Computed values

At the PBE level, the (0001) surface of AuAg2 (P-3m1, no. 164) (7.2 Å slab) shows a surface energy γ of 0.86 J/m².